An In atom (bonded to 5 O; to 6 O without the defect; 2.54 Å from the defect) at an O vacancy holding one H (charge +1; as H on metal; the missing O was bonded to 4 In; nearest metals In at 2.1 Å, In at 2.1 Å, In at 2.4 Å, In at 2.5 Å and Ga at 3.4 Å) in amorphous ternary oxide containing indium and gallium in a mole ratio of 2 to 1 was studied in DFT-r2SCAN (remark: such values missed their lab check, which had only other elements; a learned potential made the glass), where its quadrupole coupling constant C_Q of ¹¹⁵In equals 320 MHz and its electric-field-gradient (EFG) asymmetry η equals 0.59.

An In atom (bonded to 5 O at 2.12 to 2.25 Å) in amorphous ternary oxide containing indium and zinc in a mole ratio of 2 to 1 (quenched, defect-free, sample ID 4) was studied in LAK on r2SCAN geometries (remark: such values missed their lab check, which had only other elements; a learned potential made the glass), where its quadrupole coupling constant C_Q of ¹¹⁵In equals 190 MHz.

An In atom (bonded to 6 O at 2.11 to 2.40 Å) in amorphous ternary oxide containing indium and zinc in a mole ratio of 5 to 1 (quenched, defect-free, sample ID 5) was studied in r2SCAN with semicore states (remark: such values missed their lab check, which had only other elements; a learned potential made the glass), where its quadrupole coupling constant C_Q of ¹¹⁵In equals 236 MHz.